Calculated properties

According to DFT-r2SCAN, the (110) surface plane of Pt-Zn-Bi compound PtZnBi in No. 216 has a work function Φ of 4.39 eV. According to DFT-r2SCAN, the (110) surface plane of Zr-Au-Al compound ZrAuAl₂ in No. 123 has a work function Φ of 3.85 eV. At the DFT-r2SCAN level, the (131) surface plane of Th-Au-Al compound ThAuAl₂ in No. 63 shows a work function Φ of 3.93 eV. According to r²SCAN+rVV10, a (11-26)-oriented InGeTe₂ surface in No. 166 has a work function Φ of 4.42 eV. According to DFT-r2SCAN, the (131) surface plane of Pa-Zr-Co compound PaZrCo in No. 70 (spin-paired calculation) has a work function Φ of 3.94 eV. According to r²SCAN+rVV10, the (100) surface of BaSb2 in P21/m has a work function Φ of 3.39 eV. At the DFT-r2SCAN level, the (103) surface of W2Tc3Al in P4/mmm shows a work function Φ of 4.84 eV. At the DFT-r2SCAN level, the (10-1) surface plane of manganese iron silicide (MnFeSi₂) in No. 4 shows a work function Φ of 4.87 eV. According to RPBE, the (130) surface plane of Ni-Cu-Al compound NiCuAl in No. 63 (spin-paired calculation) has a work function Φ of 4.22 eV. At the DFT-PBEsol level, the (111) surface plane of Sc-Ga-Al compound Sc₂GaAl in No. 225 shows a work function Φ of 3.85 eV. According to DFT-r2SCAN, the (11-21) surface plane of Li-Pd compound LiPd in No. 187 has a work function Φ of 3.32 eV. According to r²SCAN+rVV10, the (100) surface plane of zirconium niobium carbide (ZrNb₂C) in No. 65 has a work function Φ of 4.41 eV. At the DFT-r2SCAN level, the (112) surface plane of nickel iridium germanide (Ni₈Ir₂Ge) in No. 12 shows a work function Φ of 5.10 eV. At the DFT-r2SCAN level, the (111) surface plane of Mn-Ir compound MnIr₂ in No. 65 shows a work function Φ of 4.74 eV. At the DFT-r2SCAN level, the (11-2) surface plane of scandium nickel germanide (Sc₂Ni₆Ge) in No. 12 (spin-paired calculation) shows a work function Φ of 4.33 eV. According to DFT-r2SCAN, the (110) surface of B2 RhAl in Pm-3m has a work function Φ of 4.93 eV. According to DFT-r2SCAN, the (113) surface plane of Ti-W-Al compound TiWAl₆ in No. 123 has a work function Φ of 4.26 eV. At the DFT-r2SCAN level, the (010) surface plane of Mn-Co-Al compound MnCoAl₅ in No. 63 shows a work function Φ of 4.16 eV. At the DFT-r2SCAN level, the (31-1) surface plane of zirconium tantalum carbide (Zr₂Ta₂C₃) in No. 12 shows a work function Φ of 3.79 eV. At the r²SCAN+rVV10 level, the (130) surface plane of thallium lead antimonide (Tl₂PbSb) in No. 57 shows a work function Φ of 3.83 eV. According to DFT-r2SCAN, the (211) surface of Zr2Si in I4/mcm has a work function Φ of 4.00 eV. At the DFT-r2SCAN level, the (10-10) surface plane of Y-In compound Y₃In in No. 194 shows a work function Φ of 3.52 eV. At the vdW-DF3-opt2 level, the (331) surface of Sr in Fm-3m shows a work function Φ of 2.74 eV. Measurements on Sr (fcc, Fm-3m) find a work function of 2.59 eV. According to DFT-r2SCAN, the (0001) surface of TaNb2AlB8 in P6/mmm has a work function Φ of 4.74 eV. According to DFT-r2SCAN, a (110)-oriented Ti₈C₃N₂ surface in No. 12 has a work function Φ of 3.27 eV. According to DFT-PBEsol, a (151)-oriented C49 zirconium disilicide surface has a work function Φ of 4.14 eV. In the lab, ZrSi2 (Cmcm) shows a work function of 3.95 eV. At the DFT-PBEsol level, the (107) surface plane of Nb-V compound Nb₅V₂ in No. 139 shows a work function Φ of 4.63 eV. At the DFT-r2SCAN level, the (101) surface of W11Al4 in P42/mnm shows a work function Φ of 4.35 eV. According to DFT-PBEsol, the (100) surface plane of niobium germanide (NbGe) in No. 198 has a work function Φ of 4.14 eV. According to DFT-r2SCAN, a (211)-oriented V-phase Sc₂AlSi₂ surface has a work function Φ of 4.13 eV. At the DFT-r2SCAN level, a (0001)-oriented layered LiTiO₂ surface shows a work function Φ of 1.83 eV. At the DFT-r2SCAN level, a (001)-oriented Sc₂SiS surface in No. 141 shows a work function Φ of 4.17 eV.